| formula | space group | system | theory | remark | result |
|---|---|---|---|---|---|
| polar dissociation of an isolated Si(SiCl3)Cl molecule to SiCl⁺ and SiCl3⁻ by electron impact | - | - | CCSD(T)//ωB97X-D3(BJ) | not checked against measurements | thermochemical threshold at 0 K 6.95 eV |
| rutile TiO2 with 4 Ga_Ti and 2 V_O per 8-f.u. cell | - | most stable of the configurations tested, unstressed P1 structure, axes as in ideal rutile with a ≤ b | PBEsol | the same calculation in PBEsol on the r2SCAN+rVV10 structure missed its lab check; the rutile cell is probably only metastable | optical dielectric constant along the a axis 5.06; ε^∞_bb 5.12; c-axis electronic dielectric constant 5.76 |
| HfN | Fm-3m | randomly placed S atoms on N sites, 24% of N sites, equivalent to 12.0 per 100 total lattice sites | PBEsol | - | ρ 13.0 g/cc; ΔV/V0 vs. the defect-free crystal with equal site count (uncertainty ≥ 0.5 percentage points) 11.4 % |
| Sc-substituted wurtzite GaN (16.7% cation-site substitution) | - | (0001) monodomain film, in-plane biaxial strain -3%, a single quasi-random Ga40Sc8N48 configuration | PBEsol | not checked against measurements | piezoelectric stress coefficient e33 0.52 C/m²; piezoelectric stress coefficient e31 -0.66 C/m²; piezoelectric stress coefficient e15 -0.46 C/m²; clamped-film piezoelectric coefficient e31,f -0.84 C/m² |
| amorphous HfO2/amorphous Al2O3 heterostructure | - | Hf atom (bonded to 5 O at 1.99 to 2.12 Å; 2.4 Å from the defect's centre; 0.4 Å into the amorphous HfO2 from the interface) at an O vacancy (charge 0; 1.9 Å into the amorphous Al2O3 from the interface) in a stack | HSE06 | one small model of the interface | IAO-derived net atomic charge q(Hf) in the ground state 1.49 e |
| a-InGaZnO4 at a low density of 5.53 g/cm³ | - | O atom (bonded to 3 In and 1 Zn at 1.98 to 2.32 Å), non-defective cell, melt-quench realization 4 | HSE06 on r2SCAN geometries | such values missed their lab check; a learned potential made the glass | ¹⁷O quadrupolar coupling constant C_Q -2.60 MHz |
| N vacancy at the 180° domain wall on (21-30) in wurtzite AlN | - | kinked IDB*, kink spacing 2½ cells, migrating by kink motion, charge state +3, one defect per 123 Å² of wall | r2SCAN on r2SCAN+rVV10 geometries | not checked against measurements; uncorrected for its images' field, which can attract the wall | defect-to-DW binding energy (positive means attraction) 0.500 eV; unsigned energy difference of the defect between the two domains 0.000 eV |
| OH-terminated a-MoO3 (4.1 OH/nm²) as a model for molybdenum native oxide | - | reaction MoF6 → MoF5* + F* (with one of the surface's OH pulled off it and onto the Mo, so that the unit has no bond to the surface), A = 1.46 nm² per cell | optB88-vdW//r2SCAN+rVV10 | not checked against measurements; a product has no bond to the surface, and might desorb; one patch of a glass that a learned potential made | ΔEr for forming the adsorbed products from the non-interacting reactants -0.72 eV |
| layered hexagonal (held flat) AlN with Zn on 8.33% of the cation sites and Ta on 4.17% of the cation sites | - | stress-free, one quasi-random Al42Zn4Ta2N48 cell | r2SCAN | the same calculation in HSE06 missed its lab check | calculated bandgap (counting any defect levels) 2.13 eV |
| amorphous Si3N4 with 4.3 NH2 and 4.3 NH per nm² | - | bis(cyclopentadienyl)ruthenium adsorbed, 1.16 nm² cell | transition-state theory on optB88-vdW//r2SCAN+rVV10 | not checked against measurements; one patch of a glass that a learned potential made; the slab has a lower form | Arrhenius activation energy of molecular desorption at 250 °C 0.78 eV; log10 of the rate constant for non-dissociative desorption in s⁻¹ at 150 °C 7.2; log10 of the rate constant for non-dissociative desorption in s⁻¹ at 250 °C 9.0; log10 of the rate constant for non-dissociative desorption in s⁻¹ at 350 °C 10.2; log10 of the rate constant for non-dissociative desorption in s⁻¹ at 450 °C 11.0 |
| Gd-substituted wurtzite AlN (16.7% cation-site substitution) | - | (0001) monodomain film, in-plane biaxial strain +3%, a single quasi-random Al40Gd8N48 configuration | r2SCAN | the same calculation in r2SCAN+rVV10 missed its lab check | out-of-plane d33,f of a substrate-clamped film 8.29 pm/V |
| a-In–Ga–Zn–O with cation ratio In:Ga:Zn = 2:1:1 | - | O atom (bonded to 4 In at 2.10 to 2.25 Å), non-defective cell, melt-quench realization 7 | LAK on r2SCAN geometries | such values missed their lab check; a learned potential made the glass | ¹⁷O quadrupolar coupling constant C_Q -0.98 MHz |
| SiO2(101) (α-cristobalite, 4.9 single silanols/nm²) | - | band of the symmetric N-C stretch of CH3 bonded to N (mixed with the rock of CH3 bonded to N; 2 modes per cell) at the reacting site after the step O-H* + HfCp(NMe2)3 → O-Hf(C5H5)(NMe2)2* + HNMe2, in-plane cell area of 1.6 nm² | r2SCAN+rVV10 | such values missed their lab check in r2SCAN+rVV10; the product may have lower forms | harmonic frequency ω of the band's lowest-frequency mode 938 cm-1; harmonic vibrational frequency of the band's highest mode 963 cm-1; vibrational wavenumber (harmonic, probing field normal to the surface) 938 cm-1; ν̃_harm for in-plane polarised light 948 cm-1 |
| isolated neutral B–Bi diatomic system | - | lowest electronic state found, unrestricted calculation | scalar-relativistic r2SCAN | - | 2M_S at R = 2 Å 2 |
| 4H-SiC | - | Cl_C center, lowest formation energy configuration for each q | DD-r2SCAN | not checked against measurements | relaxation volume for q = +2, EF at the VBM 11.1 Å3; relaxation volume in charge state +2 with the Fermi level at the conduction band minimum 12.1 Å3; slope of defect formation energy vs. (001) biaxial tensile strain, charge state +2, Fermi level at VBM -377 meV/%; dE_f/dε for uniaxial stress ∥ [100] (ε > 0 in tension, q = +2, EF = E_VBM, min. over orientations) -157 meV/%; max ∂E_form/∂ε for [100] uniaxial stress, tension positive, maximum taken over orientations, charge state q = +2, εF = VBM -137 meV/% |
| short-circuited Mo(110)/Hf0.5Zr0.5O2(001)/Mo(110) capacitor with a polar Pca2_1 film | - | single-domain ordered alloy film of 8 cation planes, atomically sharp contacts to bcc molybdenum strained to match it, P with respect to cubic fluorite, 1/6 additional oxygen per outermost cation at the upper contact, polarized toward the lower contact | LDA on r2SCAN+rVV10 geometries | not checked against measurements | Ez in the film (+z along the out-of-plane polarization) 0.4 MV/cm |
| tetragonal (P42/nmc) ZrO2 doped with 6.25 at.% Ge (cation basis) | - | Zr30Ge2O64 SQS supercell, one configuration, matched to the polar phase's (001) plane at +1% biaxial strain, own lowest-energy orientation | r2SCAN+rVV10 | the tetragonal cell is distorted, and is tetragonal only on average | ECN of Ge 4.0; d_mean(Ge), bond length 1.787 Å; ECN of Zr 6.2; d_mean(Zr), bond length 2.134 Å; ECN of O 2.9; d_mean(O), bond length 2.098 Å |
| breaking of the Si-N bond in a cluster model of SiCN, Si(OH)3-N(CH3)2, by HF with H3O⁺ participation in the aqueous phase | - | 3 more waters included explicitly, 1 mol dm⁻³ etchant with its components already associated, proceeds associatively | ωB97M-V/C-PCM//B3LYP-D4 | this method missed its lab check | free energy of the pre-reaction complex with respect to the isolated reactants at 25 °C -47.8 kJ/mol; activation free energy ΔG‡ from the isolated reactants to TS1 at 25 °C (H transfer with formation of the Si-F bond) -26.0 kJ/mol; Gibbs free energy change for forming the intermediate adduct from the separated reactants at 25 °C -67.7 kJ/mol; ΔG(separated reactants → TS2) for Si–N bond cleavage with transfer of hydrogen at 25 °C -29.0 kJ/mol; relative Gibbs energy of the post-reaction complex (25 °C, separated reactants as zero) -139.8 kJ/mol |
| Ru(0001) with one hcp-bound O atom per four top-layer Ru atoms (2×2 periodicity) | - | surface Ru atom (bonded to O and 9 Ru, and to F of the adsorbate; 1.2 Å below the adsorbate-free surface's top heavy atom; one of 3 alike) beside reacted NF3 (split into FN (on Ru) and 2 × F (on Ru)), 0.99 nm⁻² coverage | r2SCAN ΔSCF on r2SCAN+rVV10 geometries | its lab check passed, but had no case like this; other products may be lower | Ru 3d5/2 BE (vs. EF, one-point calibration to experiment) 280.25 eV; Ru 3d5/2 binding energy shift relative to the substrate peak 0.25 eV; Ru 3d5/2 CLS in the initial-state approximation, relative to the substrate peak 0.31 eV; final-state component of the Ru 3d5/2 CLS (referenced to the substrate line) -0.06 eV |
| GaH2(PH3) + H channel of gas-phase GaH3(PH3) dissociation | - | - | B2GP-PLYP-D3(BJ)//ωB97X-D3(BJ) | not checked against measurements | bond dissociation energy D_0 3.37 eV |
| free-standing HfO2 slab (parent phase: monoclinic P21/c, orientation: (100), cation layers: 6) | - | adsorbate density 2 HF/27 Å² on each face | r2SCAN+rVV10 | not checked against measurements; sensitive to the arrangement of H | unsigned vacuum potential jump ΔV_vac between opposite faces 0.00 eV; ionisation potential shift relative to the clean slab (measured from the bulk valence band maximum, averaged over the two faces) 0.03 eV |
| the gas-phase reaction Si(NH2)(OMe)3 → Si(NH2)(OMe)2 + OMe | - | - | a collision-limit estimate on r2SCAN-D4//PBE0-D3(BJ) | not checked against measurements | upper limit of log10 k∞ (k∞ in s⁻¹) at 200 °C -33.3; upper limit of log10 k∞ (k∞ in s⁻¹) at 300 °C -24.1; upper limit of log10 k∞ (k∞ in s⁻¹) at 400 °C -17.7 |
| elementary step OOH* + * → O2* + H* on Cu(111) | - | - | r2SCAN+rVV10//rev-vdW-DF2 | the same calculation in rev-vdW-DF2 missed its lab check | barrier height from the adsorbed reactant to the transition state 1.31 eV |
| dissociative ionization of gas-phase MoF2Cl by electron impact to give MoF2⁺ + Cl + 2e⁻ | - | - | ωB97M-V//ωB97X-D3(BJ) | not checked against measurements | thermochemical threshold at 0 K 12.84 eV |